corundum-type Ga2O3, Cl_{i} defect, in the growth that favours it most, with chemical potentials relative to the elements of -1.2 eV for Cl; r²SCAN with HSE06 band edges (remark: a lower state may be missing; the guest may have taken a host atom's site; not checked against measurements); E_f(q = -1, E_F = E_VBM) 11.19 eV
wurtzite Al0.67Sc0.33N containing 12.5 at.% indium relative to total cations, stress-free, one quasi-random Al26Sc16In6N48 cell; DFT (r2SCAN) (remark: the same calculation in r2SCAN+rVV10 missed its lab check); electromechanical coupling coefficient k_t² 16.9 %
gas-phase dissociation ZnMe(NiPr2)⁺ → Zn(NiPr2) + CH3⁺; ωB97M-V//ωB97X-D3(BJ) (remark: not checked against measurements); reaction energy for dissociation at 0 K 6.00 eV
zinc blende GaP, H_{P} defect, neutral, H relaxed off the site, like an interstitial beside a vacancy, 1e20 defects/cm³; PBEsol (partly with r²SCAN force constants) + T-matrix and Boltzmann transport (remark: the same calculation in r2SCAN missed its lab check); average inverse relaxation time for phonon-defect scattering at 0.5 THz 0.044 ns⁻¹; average inverse relaxation time for phonon-defect scattering at 1 THz 0.88 ns⁻¹; average inverse relaxation time for phonon-defect scattering at 1.5 THz 7.8 ns⁻¹; average inverse relaxation time for phonon-defect scattering at 2 THz 83 ns⁻¹; average inverse relaxation time for phonon-defect scattering at 3 THz 77 ns⁻¹
hydroxyl-covered MgO(111) bearing 13.1 bridge-bonded OH per nm², surface O atom (bonded to 3 Mg, and to Hf of the adsorbate; 0.1 Å above the adsorbate-free surface's top heavy atom) beside the adsorbed product of the step O-H* + Hf(NMe2)4 → O-Hf(NMe2)3* + HNMe2, coverage 1.09 per nm²; r²SCAN on r²SCAN+rVV10 geometries (remark: the product may have lower forms); Bader atomic charge q(O) in the electronic ground state -1.46 e; Bader charge on O in the core-hole state, including the charge of the hole -0.84 e
wurtzite-type CoO(0001) surface with a bridging OH coverage of 5.7 nm⁻² (model of the native oxide of Co), reaction O-H* + Ru(tmm)(CO)3 → O-Ru(CO)3(tmm·H)* (Ru(tmm)(CO)3 = tricarbonyl(trimethylenemethane)ruthenium) at a full inhibitor layer of acetylacetone (enol) (bound by Hacac + OH* → C5H7O2* + H2O; 2.8 per nm²), 1.40 nm² cell; r²SCAN+rVV10 (remark: not checked against measurements; other bonds change too); ΔE, separated reactants → adsorbed products -0.14 eV
CH3CH2CH2C adsorbed on Co(0001); rev-vdW-DF2 (remark: this method missed its lab check); ΔE_form (ref. CH4(g) and H2(g)) 2.43 eV
sapphire (Al2O3), P_{i} defect, charge +3, no free-carrier scattering, averaged over directions; HSE06 (partly with r²SCAN force constants) + T-matrix and Boltzmann transport (remark: the same calculation in r2SCAN missed its lab check on dopants that give free carriers; the defect's scattering is probably a little low); defect density required to reduce the lattice thermal conductivity by 10% at room temperature 2e+19 per cm³; defect density required to reduce the lattice thermal conductivity by 50% at room temperature 3.4e+20 per cm³
dissociation of adsorbed SiBrI into SiBr* and I* on Si-terminated Mo3Si(110); RPBE//rev-vdW-DF2 (remark: not checked against measurements); surface reaction energy ΔE, each adsorbate in its own cell -0.20 eV
zinc blende SiGe, Cd_{Si} defect, an ordered alloy, net spin 1 μB at charge -1 and 0 μB at charge -2; HISS (remark: such barriers missed their lab check, and real ones can be far lower); E_b (Marcus), electron capture, q = -1 0.35 eV; E_b (Marcus), hole capture, q = -2 0.43 eV
(La, Sc) co-doped Ruddlesden-Popper Sr2TiO4 (2 La on Sr sites and 2 Sc on Ti sites per 4 formula units), lowest arrangement found, stress-free, space group Pc; r²SCAN+rVV10 (remark: not checked against measurements); O contribution to the valence band maximum 0.93; Ti-projected weight of the conduction band edge 0.72; Sc-projected weight of the conduction band edge 0.16; O-projected weight of the conduction band edge 0.05
(101) surface of α-cristobalite SiO2 with 4.9 Q³ silanols/nm², band of the antisymmetric C-H stretch of CH3 bonded to Si (4 modes per cell) at the reacting site after the step O-H* + SiMe2(NMe2)2 → O-SiMe2(NMe2)* + HNMe2, 1.6 nm² cell; DFT-PBEsol (remark: the product may have lower forms); ⟨d⟩ of the stretching bonds 1.103 Å
single Ru adatom on the Ta(110) surface whose outermost layer is one-quarter Au; transition-state theory on PBEsol with r²SCAN+rVV10's prefactor (remark: not checked against measurements; the added element's arrangement is assumed; the prefactor is assumed, and may be tenfold off); Γ_ex per path for adatom exchange with a surface atom at 25 °C 0.018 s⁻¹; Γ_ex per path for adatom exchange with a surface atom at 100 °C 12 s⁻¹; Γ_ex per path for adatom exchange with a surface atom at 250 °C 21000 s⁻¹; Γ_ex per path for adatom exchange with a surface atom at 400 °C 1.3e+06 s⁻¹
reaction [Ag(H2O)5]⁺ + I⁻ ⇌ [AgI(H2O)] + 4 H2O in aqueous solution; LC-ωPBE-D3(BJ)/SMD//B3LYP-D4 with no outer waters (remark: the same calculation in ωB97M-V/SMD missed its lab check; the method's mean absolute error on like measurements is 8.8 log units; a structure keeps a stray imaginary mode); log K for binding at 25 °C 15.4
gaseous HNCO, name: isocyanic acid; ωB97M-V//ωB97X-D3(BJ) (remark: the ion is at best metastable); electron affinity E(optimized neutral) − E(optimized anion) -0.52 eV
SF6 adsorbed on the hydroxylated (10-10) surface of wurtzite ZnO carrying 3.0 terminal OH, 3.0 bridging OH and 3.0 H2O per nm², coverage 0.75 per nm², intact; ωB97M-V//r²SCAN+rVV10 (remark: not checked against measurements); E_ad (negative values indicate attraction to the surface) -0.31 eV
wurtzite Al0.67Sc0.33N containing 8.33 at.% lutetium relative to total cations, stress-free, one quasi-random Al28Sc16Lu4N48 cell; r²SCAN+rVV10 (remark: this method missed its lab check); electromechanical coupling coefficient k_t² 23.5 %
HfOsP (P-62m), r2SCAN structure; LAK; areal ballistic conductance for transport normal to the (0001) plane 0.681 ×10¹⁵ S/m²; areal ballistic conductance for transport normal to the (10-10) plane 0.295 ×10¹⁵ S/m²; areal ballistic conductance for transport normal to the (11-20) plane 0.293 ×10¹⁵ S/m²; areal ballistic conductance for transport normal to the (10-11) plane 0.593 ×10¹⁵ S/m²
gas-phase dissociative electron attachment e⁻ + GeMe3(NEtMe) → GeMe2(NEtMe) + CH3⁻; ωB97M-V//ωB97X-D3(BJ) (remark: not checked against measurements); thermochemical onset at 0 K 3.24 eV
hcp Ru(0001) / Ti-terminated C49 TiSi2(010) junction, listed from the bottom up, matched at 12:6 surface cells, strained by up to 1.8%, each crystal's close-packed rows turned from the last one's by 14°; DFT (r2SCAN) (remark: this method missed its lab check; an idealized interface); adhesion work of TiSi2 atop Ru 3.94 J m⁻²
wurtzite GaN carrying Zn on the cation sublattice at 4.17% site occupancy and O on the anion sublattice at 4.17% site occupancy, stress-free, one quasi-random Ga46Zn2N46O2 cell, single domain; DFT (LDA) (remark: the same calculation in r2SCAN+rVV10 missed its lab check); piezoelectric strain coefficient d33 2.9 pm/V; piezoelectric strain coefficient d31 -1.5 pm/V; piezoelectric strain coefficient d15 -3.5 pm/V; d33,f of a substrate-clamped film along the c axis 2.08 pm/V
amorphous phase of In-Ga-Zn-O with 3:1:2 cation stoichiometry, O atom (bonded to 1 Ga and 3 Zn; to 1 Ga and 2 Zn without the defect; 3.69 Å from the defect) at an O vacancy holding one H (charge +1; as H on metal; the missing O was bonded to 1 In and 3 Zn; nearest metals Zn at 2.0 Å, In at 2.1 Å, Zn at 2.4 Å, Zn at 2.5 Å and Zn at 3.4 Å); LAK on r²SCAN geometries (remark: such values missed their lab check; a learned potential made the glass); ¹⁷O quadrupole coupling C_Q (eQV_zz/h) 4.70 MHz
Ti on Mo's site beside a vacancy of Se in free-standing monolayer 2H-MoSe2; dielectric-dependent range-separated hybrid r²SCAN (remark: such values missed their lab check); (+/0) level relative to the valence band maximum 0.23 eV; (+/0) level's depth below the conduction band minimum 2.21 eV; ε(+1/0) vs. vacuum -5.76 eV; (0/−) level relative to the valence band maximum 1.04 eV; (0/−) level's depth below the conduction band minimum 1.39 eV; ε(0/-1) vs. vacuum -4.94 eV
amorphous Si2N2O functionalized with NH2 at 1.7/nm², OH at 3.4/nm² and NH at 3.4/nm², reaction O-H* + MoCl5 → O-MoCl4* + HCl at a full inhibitor layer of (dimethylamino)trimethylsilane (bound by SiMe3(NMe2) + H* → SiC3H9* + C2H7N; 2.5 per nm²), 1.18 nm² cell; HSE06-D3(BJ)//r²SCAN+rVV10 (remark: not checked against measurements; its edge-sharing tetrahedra may be unusually reactive; its electronic state is in doubt; one patch of a glass that a learned potential made; the slab has a lower form); activation energy from the adsorbed state 2.33 eV